[r²SCAN] TaCo4Al5 (space group P4/mmm), +1% biaxial strain in the (001) plane, other dimensions held: computed band gap = 0.00 eV
[r²SCAN] cesium iridium sulfide (Cs4IrS4) (space group #12), +1.5% uniaxial strain along [100] (remark: not the ground state): computed band gap = 0.26 eV
[GGA-PBEsol] La4NiPt3Sn2 intermetallic (space group #8), +2% biaxial strain in the (010) plane, other dimensions held: computed band gap = 0.00 eV
[PBEsol+D3(BJ)] C2H7N3O2 (space group #2): computed band gap = 3.71 eV
[GW (G0W0@HSE06)] HfSi5N8 (space group #82), +2% biaxial strain in the (001) plane: computed band gap = 5.13 eV
[HSE12s] Fe7Co intermetallic (space group #225): computed band gap = 0.00 eV
[HSE] V2Rh2In intermetallic (space group #139): computed band gap = 0.00 eV
[GW (G0W0@PBE)] Al5InP2As4 (space group #156): computed band gap = 1.38 eV
[BLYP] YHf2NbO8 (space group I-4m2): computed band gap = 2.69 eV
[HSE03] UCu2P2O10 (space group C2/m), +3% biaxial strain in the (010) plane: computed band gap = 3.47 eV
[GGA-PBEsol] Au3Li7 (space group C2/m): computed band gap = 0.00 eV
[QSGW] InBN2 (space group #156): computed band gap = 2.26 eV